formula  symmetry  case  functional  remark  result  experiment
CuAu3  P6_3/mmc, no. 194  -  BEEF-vdW  -  density of electronic states g(E) within roughly 0.4 eV on either side of the Fermi level 0.284 states/eV per atom  -
TaV2N  C2/m, no. 12  (0 0 1) surface plane, 11.2 Å thin film  PET-OMat-S (machine-learned potential)  -  γ_surf 3.32 J/m²  -
Pt2Cu  P3m1, no. 156  Au substitutional on Cu (Au_Cu) (next to 3 Cu and 9 Pt), 1 of 12 replaced  HSE06  -  density of electronic states g(E) within roughly 0.4 eV on either side of the Fermi level 0.515 states/eV per atom  -
Sc2SbTe  R-3m  (11-20) surface, 4.1 Å film  TASK  -  density of electronic states g(E) within roughly 0.2 eV on either side of the Fermi level 0.737 states/eV per atom  -
MgCd5S2Te4  P3m1, no. 156  P substitutional on Te (P_Te) (site 3 of 4), 1 of 12 replaced  LDA  doubtful  total magnetization of the cell 0.259 Bohr magnetons; largest single-site spin moment (m_max) 0.067 Bohr magnetons  -
Nb2W  I4/mmm, no. 139  -  r2SCAN  -  average volume per atom 17.2 A^3/atom  -
Na3Sr2CaSb2Bi  Amm2  (010) surface, 20.9 Å film  AM05  -  calculated minimum direct energy gap 0.546 eV  -
thallium(I) bromide (TlBr)  P6_3/mmc, no. 194  (10-10) surface plane, 11.6 Å thin film  HSE06  -  calculated Eg 3.26 eV  bulk TlBr (CsCl type, Pm-3m): band gap = 2.7 eV (approximate)
Rh8Ni  I4/mmm, no. 139  (0 0 1) surface plane, 5.6 Å thin film  r2SCAN  -  γ_surf 2.54 J/m²  -
Nb2WReSe8  Pmm2, no. 25  Te substitutional on Se (Te_Se) (site 3 of 4), 1 of 16 replaced  MS-B86bl  doubtful: it includes the strain energy of another functional's geometry  energy of substitution 0.36 eV  -
Zn2Sn2SiGeO10  C2  -  SevenNet-0 (machine-learned potential)  -  ΔHf -1.81 eV/atom  -
ordered MoVSe3.5Te0.5  Cm, no. 8  neutral Se monovacancy (v_Se) (site 6 of 7), 24-site supercell, all Δμ = 0 relative to the elemental phases  PET-OMat-S (machine-learned potential)  doubtful: it includes the strain energy of another functional's geometry  ΔEf 1.94 eV  -
Pb4SnS3Se2  Cm, no. 8  (0 1 0) surface plane, 6.3 Å thin film  vdW-DF-cx  -  IP 4.53 eV  -
CoNiAg14  Cmmm, no. 65  -  mBEEF  doubtful: it includes the strain energy of another functional's geometry  ΔHf 0.11 eV/atom  -
SrAu3  R-3m, no. 166  (11-20) surface plane, 11.7 Å thin film  r2SCAN  -  WF 4.06 eV  -
MgLaPdSi2  I-4m2, no. 119  (1 0 0) surface plane, 12.5 Å thin film  optB88-vdW  -  WF 3.91 eV  -
CsMg2Zn2As3  P-4m2, no. 115  neutral As-on-Mg antisite (As_Mg), 32-atom host supercell  GAM  -  calculated largest energy gap near the Fermi level 0.375 eV; calculated E_LUMO − E_HOMO 0.000 eV  -
infinite-layer CaCuO2  -  neutral F interstitial (F_i), 32-site supercell, all Δμ = 0 relative to the elemental phases  r2SCAN  -  ΔEf -1.57 eV  -
Ta2AlO6  P4_2/mnm, no. 136  (0 0 1) surface plane, 4.5 Å thin film  PBEsol  doubtful: a missing or small moment may come from starting with too little spin, or none  WF 4.36 eV  -
Cd2SSe  P-4m2  Te substituting for Se, 1 in 8  RS-DDH  -  calculated largest energy gap near the Fermi level 1.723 eV; calculated E_LUMO − E_HOMO 1.723 eV  -
TiAu2  I4/mmm, no. 139  W substitutional on Ti (W_Ti), 1 of 9 replaced  SevenNet-0 (machine-learned potential)  -  energy of substitution 2.59 eV  -
RhCo7  Fm-3m, no. 225  -  PBEsol  -  density of electronic states g(E) within roughly 0.4 eV on either side of the Fermi level 1.241 states/eV per atom; spin polarization ratio near the Fermi energy -47.42 %; largest single-site spin moment (m_max) 1.826 Bohr magnetons  -
Co2PtNi2  C2/m, no. 12  (0 0 1) surface plane, 4.0 Å thin film  HSEsol  doubtful: the run may have ended in a false, metastable or unconverged electronic or spin state  WF 4.22 eV  -
BaCaNi  P2_1/m, no. 11  (0 1 0) surface plane, 6.2 Å thin film  r2SCAN  -  WF 2.37 eV  -